Computed values

1. ordered Sn₀.₅Si₀.₅O₂ (Cmmm, no. 65), (001)-plane biaxial strain: -2%: GGA-PBEsol longest center-to-vertex distance in the O coordination polyhedron 2.244 angstrom, ε⊥ (normal to the (001) plane) 1.441 %
2. Sc₂In₃AlN₆ (Pm, no. 6), +1% strain applied along the [100] axis: r²SCAN V/N 11.6 A^3/atom